Bi₂Si₄O₁₁ (space group P4₂/m, no. 84); HSE; volume per atom 17 Å^3/atom
NdNiSi2 (space group Cmcm); r²SCAN; volume per atom 17 Å^3/atom